glassy Si–La–O–N (30.2 at.% Si, 9.5 at.% La, 31.3 at.% O and 28.9 at.% N) by r2SCAN+rVV10 (remark: a learned potential made the glass) → Cahill-Watson-Pohl minimum thermal conductivity at T = 300 K 1.1 W/m-K, Cahill–Pohl κ_min in the high-temperature limit 1.3 W/m-K, vL 6.19 km s⁻¹, shear wave velocity 3.40 km s⁻¹